First-principles data

| crystal | space group | theory | Ca RMS displacement per axis at 298 K [Å] | Ce RMS displacement per axis at 298 K [Å] | N RMS displacement per axis at 298 K [Å] |
|---|---|---|---|---|---|
| Ca4CeN4 | C2/m | DFT (r2SCAN) | 0.082 | 0.070 | 0.093 |